Computed values

Task: estimate the PET-OMat-S (machine-learned potential) result for InCu2Sn in P-6m2 (remark: without LO-TO splitting).
Answer: highest optical phonon frequency at Γ 222 cm-1